DFT results

We ran a photovoltaic cell's simulation (drift-diffusion, with HSE06's gap and AMSET on r2SCAN's bands) on Sr$_2$PtI$_2$ in P-3m1 (light: sun, lifetime: 1, gap: HSE06, bands: semilocal) and found that its solar-to-electric conversion efficiency is 11.8 %, its open-circuit photovoltage under sunlight is 1.10 V, its short-circuit current per unit incident power under solar illumination is 130 mA/W and its FF under sunlight is 82 %.
We ran a photovoltaic cell's simulation (drift-diffusion, with HSE06's gap and AMSET on r2SCAN's bands) on MgInAsTe in Pmn21 (light: sun, lifetime: 1, gap: HSE06, bands: semilocal) and found that its solar-to-electric conversion efficiency is 18.5 %, its open-circuit photovoltage under sunlight is 0.82 V, its short-circuit current per unit incident power under solar illumination is 284 mA/W and its FF under sunlight is 79 %.
We ran a photovoltaic cell's simulation (drift-diffusion, with HSE06's gap and AMSET on r2SCAN's bands) on HgZn2In4Se9 in P1 and found that its solar-to-electric conversion efficiency is 18.5 %, its FF under sunlight is 81 %, its short-circuit current per unit incident power under solar illumination is 243 mA/W and its open-circuit photovoltage under sunlight is 0.94 V.
When AgMgZnInTe$_4$ in I-4 (light: sun, lifetime: 1, gap: HSE06, bands: semilocal) is calculated with a photovoltaic cell's simulation (drift-diffusion, with HSE06's gap and AMSET on r2SCAN's bands), the solar-to-electric conversion efficiency is 18.6 %, the open-circuit photovoltage under sunlight is 0.86 V, the short-circuit current per unit incident power under solar illumination is 272 mA/W and the FF under sunlight is 79 %.